First-principles data

(ClO$_2$)NbF$_6$ [Pmmn] / r2SCAN+rVV10 / volume 14.2 Å³ per atom
K$_2$Na$_3$SiP$_3$ [Pnma] / r2SCAN+rVV10 shifted to the HSE06 gap / refractive index at long wavelengths 2.39 / electronic permittivity 5.71 / refractive index at 589 nm 2.74 / birefringence at long wavelengths 0.448 / birefringence at 589 nm 0.793 / onset of direct absorption at 1 per μm 1.85 eV
Cr$_3$MnNi$_{12}$ intermetallic [P4/mmm] / DFT (r2SCAN) / electrons per atom (filled shells, Cr 3d) 5.1 / band centre from the Fermi level (filled shells, Cr 3d) -2.24 eV / electrons per atom (filled shells, Mn 3d) 5.7 / band centre from the Fermi level (filled shells, Mn 3d) -2.63 eV / electrons per atom (filled shells, Ni 3d) 8.8 / band centre from the Fermi level (filled shells, Ni 3d) -2.17 eV
LaCo$_2$Sn$_2$ intermetallic [P4/nmm] / DFT (r2SCAN) / nearest neighbours (Co–Sn) 2.58 Å / nearest neighbours (La–Co) 3.34 Å